DFT results

Task: estimate the r²SCAN result for the vanadium gallium carbide V2GaC [R3m].
Answer: intrinsic resistivity at 300 K 19.5 μΩ·cm

Task: estimate the r²SCAN result for Ta5Mo3 intermetallic [Cmmm].
Answer: intrinsic resistivity at 300 K 10.2 μΩ·cm

Q: What does GGA-PBEsol give for Ti3CN2 [Immm]?
A: The intrinsic resistivity at 300 K is 13.6 μΩ·cm.

Task: estimate the GGA-PBEsol result for NiAl2 [P-3m1].
Answer: intrinsic resistivity at 300 K 7.1 μΩ·cm

Task: estimate the GGA-PBEsol result for BaRhAl4Si2 [P4/mmm].
Answer: intrinsic resistivity at 300 K 25.4 μΩ·cm

Task: estimate the GGA-PBEsol result for Ru2CuAl intermetallic [P4/mmm].
Answer: intrinsic resistivity at 300 K 11.7 μΩ·cm

Q: What does r²SCAN give for LaCu5 intermetallic [F-43m]?
A: The intrinsic resistivity at 300 K is 29.7 μΩ·cm.

Task: estimate the r²SCAN result for HfAg5 [P-62m].
Answer: intrinsic resistivity at 300 K 22.0 μΩ·cm

Task: estimate the r²SCAN result for the tantalum tungsten molybdenum carbide TaWMo2C4 [P3m1].
Answer: intrinsic resistivity at 300 K 27.6 μΩ·cm

Task: estimate the GGA-PBEsol result for HfTiSi [P-62m].
Answer: intrinsic resistivity at 300 K 26.6 μΩ·cm

Task: estimate the r²SCAN result for CaPd7 intermetallic [Fm-3m].
Answer: intrinsic resistivity at 300 K 16.3 μΩ·cm

Q: What does r²SCAN give for CaLaZnIn intermetallic [F-43m]?
A: The intrinsic resistivity at 300 K is 30.1 μΩ·cm.